DFT results

Mg2CdTeSe2 (space group Cmc21, orthorhombic)
functional: HSE
calculated energy band gap: 2.8 eV